hexagonal BN, boron vacancy adjacent to substitutional silicon on the boron site, at the measured lattice, charge -3, spin 1/2, about C1 symmetry, nucleus: B with 4 N at 1.54 to 1.57 Å, 2.94 Å from the atom with the most spin by r2SCAN on HSE06 geometries -> nuclear quadrupole coupling constant of ¹¹B 0.31 MHz, Voronoi spin population of the atom 0.025 electrons